With PET-OMat-S (machine-learned potential), we obtain for PbSnGe$_2$Si$_{16}$ (Pm, no. 6) a volume of 22 Å³ per atom.
With PET-OMat-S (machine-learned potential), we obtain for CaAs$_2$O$_6$ (P$\bar{3}$1m, no. 162) a bulk modulus of 116 GPa.
With DFT (LDA), we obtain for a 2D form of BiSbSeTe$_2$ a hole mass (harmonic mean over directions) of 0.251 m_e and a mean in-plane Young's modulus of the sheet of 66.92 N/m.
With HSE06@PBE, we obtain for Mg2STe (P4/mmm) (at 2 GPa) a calculated band gap of 1.8 eV.
With DFT-PBE, we obtain for Zn$_3$SeTe$_2$ (Imm2, no. 44) a volume of 27 Å³ per atom.
Calculations on HfTi2N3 (I4/mmm) (+2.4% biaxial strain in the (100) plane) with DFT-PBEsol yield a volume of 10 Å³ per atom.
Calculations on Zn$_2$Cl$_3$Br (P3m1, no. 156) with PBE+D3(BJ) (remark: without LO-TO splitting) yield a highest zone-center phonon frequency of 267 cm⁻¹.
Calculations on NiInCa$_3$O$_6$ (R$\bar{3}$c, no. 167) with DFT (r2SCAN) yield a largest spin moment on one atom of 0.990 μB.
Calculations on SiGe (I$\bar{4}$m2, no. 119) with DFT-PBEsol yield a volume of 17 Å³ per atom.
Calculations on a 2D form of SnCuO$_2$ (biaxially strained in plane by +1.5%) with DFT-PBE yield a calculated band gap of 0.0 eV.
With DFT (LDA), we obtain for GaB2N2P (P3m1) a formation energy of -0.6 eV per atom.
With SevenNet-l3i5 (machine-learned potential), we obtain for VCo2Al (Fm-3m) a lowest optical phonon at the zone centre (negative if imaginary) of -68.02 cm⁻¹.